Calculated properties

Q: What does HSE06+D3 give for BiSe$_2$ (bismuth diselenide) [C2/m]?
A: The shortest Bi–neighbor distance in the first coordination shell is 2.703 Å and the largest Bi–ligand distance in the first coordination shell is 2.987 Å.

Q: What does r2SCAN meta-GGA give for Ba4BiI5 [Immm] (remark: doubtful: the differences between the cells may be largely numerical noise or rounding)?
A: The shortest Bi–neighbor distance in the first coordination shell is 3.488 Å.

Task: estimate the HSE06 hybrid DFT result for perovskite SrBiO$_3$.
Answer: shortest Bi–neighbor distance in the first coordination shell 2.108 Å and largest Bi–ligand distance in the first coordination shell 2.332 Å

Task: estimate the r2SCAN meta-GGA result for La4Bi3Te [P2/c].
Answer: shortest Bi–neighbor distance in the first coordination shell 3.283 Å and largest Bi–ligand distance in the first coordination shell 3.318 Å

Q: What does HSE06+D3 give for Bi$_2$Se$_3$ (bismuth triselenide) [C2/m]?
A: The shortest Bi–neighbor distance in the first coordination shell is 2.703 Å and the largest Bi–ligand distance in the first coordination shell is 3.062 Å.